Q: What does WC give for Ag₂CrSe₂F (Pmmn, no. 59) (without spin polarization) (remark: doubtful: it includes the strain energy of another functional's geometry)?
A: The ΔE vs. ferromagnetic start is 1228 meV per Cr atom.

Q: What does AM05 give for Cr₂GaN (R3m, no. 160) (without spin polarization) (remark: doubtful: it includes the strain energy of another functional's geometry)?
A: The ΔE vs. ferromagnetic start is 0.08 meV per Cr atom.